1. orthorhombic MgZn₄Se₄Te in Imm2: rVV10 (remark: doubtful: it includes the strain energy of another functional's geometry) ΔEf -0.72 eV atom⁻¹
2. tetragonal TaZnSi₂ in P4/mmm, at the lattice parameters of TaZnAl₂: rev-vdW-DF2 (remark: doubtful) avg. Fermi velocity vF 5.193 10⁵ m/s